formula	symmetry	case	method	remark	surface energy [J/m2]
trigonal Ta$_3$Cu$_2$Al$_3$	#156	(11$\bar{2}$0)-oriented surface, 8.7-Å-thick slab	HISS	doubtful: it includes the strain energy of another functional's geometry	1.86
InTeS2	R-3m	(10-10) surface, 5.4 Å film	optB86b-vdW	doubtful: it includes the strain energy of another functional's geometry	0.52
monoclinic Sr$_2$ZnNAs	#11	(100)-oriented surface, 6.5-Å-thick slab	DFT-PBEsol	-	0.61
tetragonal Ta$_2$AlO$_6$	#136	(100)-oriented surface, 4.6-Å-thick slab	MACE-MPA-0 (machine-learned potential)	-	1.06
trigonal Rb$_2$KAt$_3$	#164	(11$\bar{2}$0)-oriented surface, 10.4-Å-thick slab	DFT (r2SCAN)	-	0.18
zinc-blende ZnPo	-	(110)-oriented surface, 11.1-Å-thick slab	DFT-PBEsol	-	0.27
tetragonal LuAgTe$_2$	#113	(001)-oriented surface, 9.2-Å-thick slab	DFT (r2SCAN)	-	0.36
cubic TaMnFeSn	#216	(110)-oriented surface, 6.4-Å-thick slab	PET-OMat-S (machine-learned potential)	-	1.82
monoclinic Ga$_2$AlAsSe$_3$	#8	(010)-oriented surface, 3.9-Å-thick slab	r2SCAN+D3(BJ)-ATM	-	0.49
cubic RhBiSe	#198	(001)-oriented surface, 12.6-Å-thick slab	r2SCAN+D3(BJ)-ATM	-	1.03
tetragonal Y$_4$Ge$_2$N	#139	(001)-oriented surface, 22.6-Å-thick slab	DFT-PBEsol	-	0.89
monoclinic Nb$_2$Mo$_3$	#12	(100)-oriented surface, 19.4-Å-thick slab	DFT-PBEsol	-	2.94
orthorhombic Ti$_6$AuGa$_5$	#71	(001)-oriented surface, 17.7-Å-thick slab	DFT (r2SCAN)	-	1.64
CaSnO3	Pnma	(100) surface, 11.4 Å film	r2SCAN+rVV10	-	1.70
tetragonal Ti$_5$Pt$_4$Pd	#123	(110)-oriented surface, 7.9-Å-thick slab	r2SCAN+D3(BJ)-ATM+SOC	doubtful: it includes the strain energy of another functional's geometry	2.39
tetragonal Na$_2$TlPO$_4$	#121	(100)-oriented surface, 8.4-Å-thick slab	r2SCAN+D3(BJ)	-	0.75
tetragonal Ti$_4$CoAg	#123	(110)-oriented surface, 8.3-Å-thick slab	hybrid DFT (HSE06)	doubtful: it includes the strain energy of another functional's geometry	1.86
orthorhombic BaNiGe	#64	(001)-oriented surface, 7.7-Å-thick slab	optPBE-vdW	doubtful: it includes the strain energy of another functional's geometry	1.03
monoclinic Ca$_2$In$_2$Bi$_3$	#12	(001)-oriented surface, 10.5-Å-thick slab	DFT-PBEsol	-	0.45
orthorhombic In$_3$GaAlSb$_5$	#44	(100)-oriented surface, 6.8-Å-thick slab	DFT (r2SCAN)	-	0.53
monoclinic AlB$_2$P$_2$As	#5	(100)-oriented surface, 5.1-Å-thick slab	PET-MAD-S 1.6 (machine-learned potential)	-	1.25
tetragonal TaWMoSi$_6$	#107	(110)-oriented surface, 6.8-Å-thick slab	rev-vdW-DF2	doubtful: it includes the strain energy of another functional's geometry	2.50
monoclinic VFe$_2$Pt$_2$	#12	(001)-oriented surface, 8.5-Å-thick slab	DFT-PBEsol	doubtful	2.64
Ca2AgN	Cmcm	(001) surface, 14.6 Å film	MS0	doubtful: it includes the strain energy of another functional's geometry	0.60